Computed values

| Crystal | Space group | Method | Remark | Top optical phonon [cm-1] |
|---|---|---|---|---|
| Ba$_{5}$Se$_{4}$Te | No. 87 | PET-OMAD-S+D3(BJ) (machine-learned potential) | without LO-TO splitting | 146 |
| SnZr$_{4}$InN$_{4}$ | No. 8 | PET-OMAD-S (machine-learned potential) | without LO-TO splitting | 678 |
| InIrF6 | R-3 | PET-MAD-S 1.6 (machine-learned potential) | without LO-TO splitting | 587 |
| Te$_{2}$As$_{2}$Se | No. 166 | PET-MAD-S 1.6+D3(BJ) (machine-learned potential) | without LO-TO splitting | 226 |
| SrRhIrGe2 | I-4m2 | PET-MAD-S 1.6 (machine-learned potential) | without LO-TO splitting | 255 |
| Pt$_{8}$Hf | No. 139 | PET-OMat-S (machine-learned potential) | without LO-TO splitting | 161 |
| hexagonal La$_{2}$O$_{2}$S | - | PBEsol | without LO-TO splitting | 404 |
| MnLiTl$_{2}$H$_{6}$ | No. 164 | PBEsol | without LO-TO splitting | 1627 |
| Ru$_{4}$AgIr$_{2}$ | No. 44 | SevenNet-0 (machine-learned potential) | doubtful: it relaxed to a cell whose proportions differ from the given one's by over 8%; without LO-TO splitting | 199 |
| Fe5Ni6Al | Immm | PBEsol | without LO-TO splitting | 347 |
| CsNaPdSe2 | Imm2 | MACE-MPA-0 (machine-learned potential) | without LO-TO splitting | 212 |
| CrNaSe$_{2}$ | No. 164 | r2SCAN | without LO-TO splitting | 284 |